Computed values

r²SCAN+SOC run on LuCuC (P42/mmc) finished: volume = 14.7 Å³/atom